When Rb2InBiCl6 (R3, no. 146) is calculated with PBEsol, the formation enthalpy is -1.42 eV/atom.
When Al2Se5 (I4/m) is calculated with r²SCAN+D4 (remark: doubtful: it includes the strain energy of another functional's geometry), the formation enthalpy is -0.66 eV/atom.
When Ru2CuAl (P4/mmm) is calculated with r²SCAN-L, the formation enthalpy is -0.15 eV/atom.
We ran MS2 on HfTaCu (I4mm, no. 107) (remark: doubtful: it includes the strain energy of another functional's geometry) and found that its formation enthalpy is 0.04 eV/atom.
We ran HSE06 on BaMgAsBr (P4/nmm, no. 129) and found that its formation enthalpy is -1.49 eV/atom.
We ran AM05 on In2Al5Sb7 (I-4m2) (remark: doubtful: it includes the strain energy of another functional's geometry) and found that its formation enthalpy is -0.08 eV/atom.
We ran HSE06 on PtAuZn (I4mm, no. 107) and found that its formation enthalpy is -0.37 eV/atom.
When CSi2Ge3 (Imm2) is calculated with HSE06, the formation enthalpy is 0.32 eV/atom.